Simulation summary

harmonic transition-state theory on rev-vdW-DF2 predicts that surface Si3H8 splitting into SiH3SiH2 and SiH3, all adsorbed, on Ni/Si-terminated NiSi(111) precovered with 1.3 iPr-amd per nm² (1.54 nm² cell, iPr-amd: N,N'-diisopropylacetamidinate) (remark: this method missed its lab check on clean surfaces' barriers; the layer rearranges into a higher form than its reference, and a lower one may exist) has a log10(k_rev/s⁻¹) at 300 °C, per site at unit coverages of -4.5 and a common logarithm of the reaction probability per surface collision from the gas phase at 300 °C, layer blocking not included of -5.1. harmonic transition-state theory on rev-vdW-DF2 predicts that the reaction HCOOH* → HCO* + OH* on Ru(0001) precovered with 1.3 hfac per nm² (1.59 nm² cell, hfac: hexafluoroacetylacetonate) (remark: this method missed its lab check on clean surfaces' barriers) has a log10(k_rev/s⁻¹) at 300 °C, per site at unit coverages of 5.4. harmonic transition-state theory on RPBE//rev-vdW-DF2 predicts that C2H6* dissociation to 2 CH3* on W(110) (remark: only an estimate, as no saddle converged) has a log10(k_rev/s⁻¹) at 300 °C, per site at unit coverages of -1.4 and a log10 of the reactive sticking probability at 300 °C of -14.1. harmonic transition-state theory on RPBE//rev-vdW-DF2 predicts that the breakup of surface-bound HCOOH into adsorbed HCO and OH fragments on the (211) face of rhodium already carrying 2.8 CH2CHCH2 per square nanometer (cell cross-section 1.07 nm^2) (remark: an adsorbed state may be short-lived; the layer rearranges into a higher form than its reference, and a lower one may exist) has a log10(k_rev/s⁻¹) at 300 °C, per site at unit coverages of 5.4. harmonic transition-state theory on rev-vdW-DF2 gives the reaction Ir(cyclo[CH2CH2CHCHCH2CHCHCH])(Cp)* → Ir(Cp)* + cyclo[CH2CH2CHCHCH2CHCHCH]* on Ir(100) (remark: this method missed its lab check on barriers; a much lower path may exist; an earlier saddle may be higher) a log10(k_rev/s⁻¹) at 300 °C, per site at unit coverages of -7.2. harmonic transition-state theory on RPBE//rev-vdW-DF2 gives the reaction MoO2I2* → MoO2I* + I* on Mo(110) precovered with 8.9 C per nm² (1.12 nm² cell) (remark: the surface itself rearranges; the layer rearranges into a higher form than its reference, and a lower one may exist; the layer has a lower arrangement that the search missed; may include a further rebuilding of the surface) a log10(k_rev/s⁻¹) at 300 °C, per site at unit coverages of 10.2.